DFT results

Within PBEsol, the band of the N-C stretch of CH3 bonded to N (mixed with the C-C stretch of CH3 bonded to C; the lower in wavenumber of 2 such; one mode per cell) at the reacting site before the step N-Hf(NH2)(NEtMe)2* + NH3 → N-Hf(NH2)2(NEtMe)* + HNEtMe (earlier: Hf(NEtMe)4 binds at N-H and loses NEtMe as HNEtMe, then NH3 replaces the grafted group's NEtMe with NH2, releasing HNEtMe) on β-Si₃N₄(0001) with surface densities of 6.0 nm⁻² for NH₂ and 6.0 nm⁻² for NH (1.5 nm² surface cell) (remark: not checked against measurements; rough, from few k-points) is found to have a sum of the two in-plane components of the infrared intensity per cell of 130 km/mol.

Within r2SCAN-D4/SMD//B3LYP-D4 with no outer waters and a literature proton hydration energy, the aqueous deprotonation reaction [Ce(C₂O₄)(H₂O)₇]⁺ → [Ce(C₂O₄)(OH)(H₂O)₄] + H⁺ + 2 H₂O (ligand, in any protonation state: oxalate) (remark: the same calculation in ωB97M-V/SMD missed its lab check; the method's mean absolute error on like measurements is 4.0 log units; a structure keeps a stray imaginary mode; Ce's f orbital was held fixed, which can move it by several kJ/mol) is found to have a pK_a at 25 °C of 9.7.

Within r2SCAN+rVV10, one Br atom on free-standing monolayer h-BN with a four-atom hole (one N and its three neighbours) (where it lands) (remark: bonds of the sheet break open) is found to have a perpendicular distance to the sheet mid-plane of 1.12 Å, a q_Bader(Br) of 0.39 e, a local magnetic moment of Br (PAW sphere) of 0.18 μB, a shortest distance between the guest Br and the N atoms of the sheet of 1.85 Å, a maximum displacement d_max of any atom in the sheet of 0.81 Å and a total spin magnetic moment of 1 μB.

Within r2SCAN on r2SCAN+rVV10 geometries, one He atom in amorphous La2O3 (at one cell's lowest site, centred 0.63 Å from the nearest atom of the undisturbed glass, closest contact He to La 2.69 Å) (remark: not checked against measurements; a learned potential made the glass; bonds of the glass change; counted from a lower form of the glass) is found to have an E(host + dissolved gas) − E(host) − E(free gas) of 0.27 eV.

The Nb-vacancy pair (Nb_W–V_Se) in 2H-WSe₂ (2H polytype, at the measured lattice, charge -1, atom: Nb with 5 Se at 2.54 to 2.57 Å and 4 W at 3.11 to 3.27 Å, part of the defect) was studied in HSE06 ΔSCF on r2SCAN geometries (remark: such values missed their lab check, which had only other elements), where its ΔEB(Nb 3d) relative to Nb_W (q = -1) equals 0.10 eV.

an O vacancy in amorphous In-Hf oxide (In:Hf = 5:1) (mean over 7 sites with 3 In + 1 Hf around the O site) was studied in HSE06 (remark: a learned potential made the glass; not checked against measurements), where its smallest single-jump barrier for the vacancy to move, charge +2 equals 0.44 eV.

An O atom (in ClHOSb; bonded to H and Sb; accepting an H bond from O, donating an H bond to O) of the adsorbed product of the step O-SbCl2* + H2O → O-SbCl(OH)* + HCl (earlier: SbCl3 binds at O-H and loses Cl as HCl) on hydroxylated α-cristobalite SiO₂(101) (single silanols, 4.9 OH/nm²) (surface coverage 0.61 nm⁻²) was studied in r2SCAN ΔSCF on r2SCAN+rVV10 geometries (remark: not checked against measurements; the product may have lower forms), where its initial-state contribution to the O 1s core-level shift relative to O bonded to 2 H in gas-phase H₂O equals 0.79 eV.

Cu on Zn's site next to Li on Zn's site in wurtzite ZnO (P63mc) (charge 0, spin 1, about Cs symmetry, nucleus: Zn with 4 O at 1.96 to 1.97 Å, 3.21 Å from the atom with the most spin, mean of 2 alike) was studied in r2SCAN on HSE06 geometries (remark: the isotropic part lacks core polarization), where its isotropic part of the zinc-67 hyperfine coupling equals -5.17 MHz and its Zn-67 anisotropic HFCC A_dip (A∥ = A_iso + 2A_dip) equals -0.54 MHz.

Within LDA on r2SCAN+rVV10 geometries, a free-standing (101) film of 8 cation layers cut from polar orthorhombic (Pca21) ZrO2 (polar axis c, with 1 × (O replaced by NH) on each face per 37 Å² cell) (remark: not checked against measurements; includes the effect of the field from its faces' net charge; the bare film is only metastable; it may have no barrier to the lower form; only metastable) is found to have a formation energy per NH replacing one O of the pristine slab, using NH₃ and producing H₂O (negative if favorable) of 0.784 eV.

The reaction Ga(CH3)3(g) + H* → Ga(CH3)2* + CH4(g) (exchange with a surface group; the two bonds swap partners) at a surface Si atom on H-covered Si(111) (1.15 nm² cell) was studied in r2SCAN+rVV10 (remark: not checked against measurements), where its pre-reaction adsorption energy, negative when bound equals -0.37 eV, its E(separated products) − E(separated reactants) equals -0.92 eV, its reaction energy ΔE, separated reactants → adsorbed products (before desorption) equals -1.06 eV and its E_des (product) equals 0.15 eV.

Within ωB97M-V/SMD//B3LYP-D4 with no outer waters, [Co(C₂H₇NO)₂(H₂O)₂]³⁺(aq) (octahedral, singlet, ligand bound by 2 alcohol OH and 2 amine N, protonated at coordinated alcohol O ×2; ligand, in any protonation state: ethanolamine) is found to have a highest occupied molecular orbital (HOMO) energy of -11.879 eV, a lowest unoccupied molecular orbital (LUMO) energy (state may be diffuse) of -0.905 eV, a gas-to-solution transfer energy (continuum solvent model) of -1817.3 kJ mol⁻¹ and an electric dipole moment with respect to the center of mass of 1.54 D.

Cleavage fracture on a (111) plane decorated with Mo_Ir substitutional defects in Ir (Fm3̄m) (3.91 Mo atoms/nm² (1 per 4 primitive surface cells), charge-neutral supercell, cleaved between atomic layers 2.22 Å apart) was studied in RPBE on rescaled r2SCAN geometries (remark: not checked against measurements), where its energy per unit cross-sectional area to cleave into two relaxed surfaces equals 4.40 J/m^2.